Co2IrGa2 (P2/m)
functional: DFT-LDA
remark: the magnetic order is undecided
magnetic moment per atom: 0.00 μB per atom

MnGe(BO3)2 (R-3, rhombohedral)
functional: r²SCAN+U
mean atomic volume: 9.2 Å3/atom